{"formula": "amorphous InGaZnO4", "case": "In atom (bonded to 5 O; to 6 O without the defect; 2.42 Å from the defect) at an O vacancy (charge +2; the missing O was bonded to 1 In, 1 Ga and 2 Zn; nearest metals Ga at 2.0 Å, Zn at 2.1 Å, Zn at 2.2 Å, In at 2.4 Å and Ga at 3.5 Å)", "xc": "LAK on r2SCAN geometries", "remark": "such values missed their lab check, which had only other elements; a learned potential made the glass", "¹¹⁵In quadrupolar coupling constant C_Q [MHz]": 246}